Calculated properties

HSEsol gives a (110) slab of Hf2Zr3C2N3 (space group I4/mmm) (slab thickness = 9.2 Å) a theoretical band gap of 0.0 eV.
HSE06 gives a (110) slab of BaScAuS3 (space group Cmcm) (slab thickness = 3.8 Å) an electron affinity of 2.9 eV.
r²SCAN gives a (100) slab of PtIn5 (space group P2_1/m) (slab thickness = 4.2 Å) a mean distance to the nearest neighbour of 2.733 Å, a distance between the film's outermost nuclei of 2.786 Å and a shortest distance between two atoms of 2.666 Å.
r2SCAN+rVV10 predicts that Tl incorporated on the Cd sublattice in BeCd3Se4 (space group P-43m) (1 in every 12 substituted) has a net spin moment of the cell of 0.926 μB and a largest spin moment on one atom of 0.178 μB.
HISS predicts that a (110) slab of Ge2C (space group I4_1/amd) (slab thickness = 14.7 Å) (remark: doubtful: it includes the strain energy of another functional's geometry) has a surface energy of 1.6 J/m2.
r²SCAN gives Co incorporated on the Mo sublattice in gamma-MoC (1 in every 18 substituted) a density of states within about 0.4 eV of the Fermi level of 0.268 states/eV per atom.
r²SCAN gives MgHf4Zr5 (space group P4/mmm) a lattice constant a of 3.175 Å and a lattice constant c of 22.73 Å.
HSE06 predicts that MgNi6Ga8 (space group R-3) has a theoretical band gap of 0.0 eV.
MS1 gives S substituting for P (site 1 of 2) in SrP (space group P-62m) (1 in 18) (remark: doubtful: it includes the strain energy of another functional's geometry) a substitution energy of -0.5 eV.
HSE06 gives Fe substituting for Sn in SnS2 (space group Fd-3m) (25% Fe) a theoretical gap between filled and empty levels of 0.697 eV, a net spin moment of the cell of 2 μB and a largest spin moment on one atom of 2.502 μB.
PET-MAD-S 1.6 (machine-learned potential) gives avogadrite (KBF4) a formation energy of -3.3 eV/atom. Measurements on it find a formation enthalpy of -1882 kJ/mol (298 K).
HSE06 predicts that a two-dimensional crystal of MgZnBi has a theoretical gap between filled and empty levels of 0.000 eV.
EAM (force field) predicts that NiPt7Cu (space group Imm2) has a transverse speed of sound in a polycrystal of 1.924 km/s and an elastic Debye temperature of 267.9 K.
r²SCAN predicts that a neutral vacancy on the Ti sublattice (next to 10 Al and 2 Ti) in Ti3TaPt2Al6 (space group Imm2) (24-site supercell) (remark: doubtful: the average over energy may be far from the value at the Fermi level itself, and can even change the other way) has a density of states within about 0.4 eV of the Fermi level of 0.639 states/eV per atom.
LDA gives Te incorporated on the Sb sublattice in Y4As3Sb (space group Cmmm) (1 in every 4 substituted) a density of states within about 0.4 eV of the Fermi level of 0.146 states/eV per atom.
r²SCAN predicts that a (110) slab of TaVW4 (space group P4/mmm) (slab thickness = 8.9 Å) has a density of states within about 0.2 eV of the Fermi level of 0.670 states/eV per atom.